DFT results

2H-AlN, Zn incorporated on the Al sublattice neighboring Ca incorporated on the Al sublattice (Zn_Al–Ca_Al), charge 0, spin 1, about C1 symmetry, nucleus: Al with 4 N at 1.86 to 1.88 Å, 5.32 Å from the atom with the most spin / PBEsol on HSE06 geometries (remark: the isotropic part lacks core polarization) / isotropic ²⁷Al HFCC: -9.92 MHz / ²⁷Al anisotropic hyperfine constant b (A∥ = a + 2b): 0.37 MHz
α-Al2O3 (R-3c), Tc on Al's site, charge +1, spin 3/2, about C3 symmetry, nucleus: Al with 6 O at 1.85 to 1.97 Å, 3.3 Å from the atom with the most spin, mean of 3 alike / PBEsol on HSE06 geometries (remark: the isotropic part lacks core polarization) / isotropic ²⁷Al HFCC: 5.61 MHz / ²⁷Al anisotropic hyperfine constant b (A∥ = a + 2b): 0.83 MHz